According to r2SCAN+rVV10, C15H15BrO3 in No. 4 has a me* of 9.50 mₑ.

At the r2SCAN+rVV10 level, Ce2Na3Se6Ti in No. 12 shows a me* of 1.70 mₑ.